First-principles data

formula & theory & remark & segregation energy from its most stable site in bulk Ag (negative if bound) [eV] \\
\hline
grain boundary diffusion of Cl along the Σ5 (310)[001] symmetric tilt grain boundary in fcc Ag & DFT (r2SCAN) & this method missed its lab check & -0.65 \\